DFT results

LaRh₂Ga₂ [#129], (101) slab by DFT (r2SCAN) -> vacuum work function 3.20 eV
RuReO₄ [#113], double counting: following, bands: r2scan, kelvin: 600 by r2SCAN+DMFT at 600 K, paramagnetic -> paramagnetic DMFT band gap 0.0 eV, DFT+DMFT mass enhancement factor 1.00, max. long-lived local moment m_z (DMFT, PM phase) 0.07 Bohr magnetons, maximum instantaneous local moment along a single axis (DMFT) 1.30 Bohr magnetons
Ba₂CrRuO₆ [#166] by DFT (r2SCAN) -> density 6.57 g cm⁻³, ΔE vs. competing phases 10 meV per atom, cohesive energy 5.50 eV/atom
GeRuSiO₆ [#102] by DFT (r2SCAN) -> largest atom-resolved magnetic moment 1.10 Bohr magnetons, volume magnetization μ_0M 0.00 T, ferromagnetic stabilization energy relative to the lowest competing magnetic order -17 meV per magnetic atom
SrInSbO₅ [#70], non-spin-polarized by DFT (r2SCAN) -> ΔH_f -2.17 eV/atom
ZrFeSn2 [P-4m2] by DFT (r2SCAN) (remark: the magnetic order is undecided) -> largest atom-resolved magnetic moment 2.85 Bohr magnetons, volume magnetization μ_0M 0.38 T, absolute spin polarisation at the Fermi level 33 %, ferromagnetic stabilization energy relative to the lowest competing magnetic order 0.0 meV per magnetic atom
GaSiO₂ [#187] by DFT (r2SCAN) -> atomic volume 18.3 Å³ per atom
GeW₂O₆ [#26] by DFT (r2SCAN) (remark: the magnetic order is undecided) -> magnetization M 0.05 μB per atom
AuGaHfO₃ [#61] by DFT (r2SCAN) -> magnetization M 0.00 μB per atom
VO₂F (vanadium dioxyfluoride) [#9] by DFT (r2SCAN) -> atomic volume 12.1 Å³ per atom
Y₂PtSe₅ [#55] by r2SCAN+rVV10, harmonic -> min ω_opt(Γ) (r2SCAN, < 0 if imaginary) 35 1/cm, highest zone-centre mode frequency from r²SCAN, neglecting LO–TO splitting 232 1/cm, lowest phonon frequency at cell-doubling wave vectors from r2SCAN (negative values denote imaginary modes) 28 1/cm, max. imag. phonon freq. (r2SCAN, listed as negative, 0 if none) 0 1/cm, highest phonon frequency calculated with r2SCAN 232 1/cm, first moment of the normalized r2SCAN phonon density of states 144 1/cm
Ba₃NbO₆ [#1] by DFT (r2SCAN) (remark: the magnetic order is undecided) -> largest atom-resolved magnetic moment 0.53 Bohr magnetons, volume magnetization μ_0M 0.07 T, ferromagnetic stabilization energy relative to the lowest competing magnetic order 0.0 meV per magnetic atom
K₄FeTe₃ [#12] by DFT (r2SCAN) -> density 2.85 g cm⁻³, ΔE vs. competing phases 141 meV per atom, cohesive energy 2.72 eV/atom
Y3Sn [Pm-3m] by DFT (r2SCAN) -> incompressibility 52 GPa
CsK₆NaGe₆Si₂ [#205] by DFT (r2SCAN) -> atomic volume 33.0 Å³ per atom
Cu2(SeO4)F2 [Ccce] by r2SCAN+rVV10 -> largest atom-resolved magnetic moment 0.69 Bohr magnetons, volume magnetization μ_0M 0.00 T, ferromagnetic stabilization energy relative to the lowest competing magnetic order -28.1 meV per magnetic atom
Ni₃MoO₆ [#2] by r2SCAN+U (remark: the magnetic order is undecided) -> magnetization M 0.00 μB per atom
LiV6OF23 [Cm] by the RPA on the spins' coupling (on r2SCAN+U's orbitals) -> RPA ferromagnetic stabilization energy -41 meV per magnetic atom
LaMg₂AsS₅ [#2] by r2SCAN+rVV10 -> density 3.74 g cm⁻³, ΔE vs. competing phases 55 meV per atom, cohesive energy 4.39 eV/atom
rock-salt manganese(II) oxide by r2SCAN+U -> energy gain ΔE of the lowest spin order identified, collinear or noncollinear, vs. the candidate's own order 0.0 meV per magnetic atom, noncollinear stabilization energy with the crystal structure held fixed 0.0 meV per magnetic atom, energy gain of noncollinear order over the lowest collinear state 0.0 meV per magnetic atom, energy gain of noncoplanar order over the lowest coplanar or collinear state 0.0 meV per magnetic atom, energy of the FM state above the lowest magnetic order (collinear or noncollinear) 71 meV per magnetic atom, magnetisation with non-collinear order allowed 0.00 T
ScGaTiO₅ [#14] by r2SCAN+U -> density 4.98 g cm⁻³
Y₃SbO₇ [#38] by r2SCAN+rVV10 -> ΔH_f -3.26 eV/atom
Li₂Ni₅MnO₈ [#71], element: Li by r2SCAN+U -> average binding energy per Li atom 3.63 eV, mean deinsertion voltage from the starting composition to the Li-free host 3.63 V, ΔV/V_0 on Li insertion (V_0 = volume of the Li-free host) 1.5 %, energy above competing phases after complete Li removal 24 meV per atom, maximum strain on full Li extraction 2.5 %
Cs₄NaPbNS₃ [#2] by DFT (r2SCAN) -> density 4.05 g cm⁻³, ΔE vs. competing phases 58 meV per atom, cohesive energy 3.01 eV/atom